Calculated properties

Calculations on neutral V_Sb in Li3Sb (lithium antimonide) in Fm-3m, cubic (32-atom supercell, Sb-rich conditions) with PET-OMat-S (machine-learned potential) yield an E_form of 3.18 eV.
With LDA, we obtain for Na2ReI6 (sodium rhenium iodide) in R-3, rhombohedral a magnetic moment per atom of 0.33 μB per atom.
With PBE, we obtain for a (11-20)-oriented surface of Cs2AgGaCl6 (cesium silver gallium chloride) in P-3m1, trigonal (film 11.1 angstroms in thickness) a valence band maximum below the vacuum level of 5.59 eV.
Calculations on the (001) rutile GeO2 surface in P4_2/mnm, tetragonal (film 5.8 angstroms in thickness) with PBEsol yield an average distance from each atom to its closest neighbor of 1.799 angstrom, a film thickness t from the outermost nuclear positions of 5.769 angstrom and a closest atom–atom distance of 1.799 angstrom.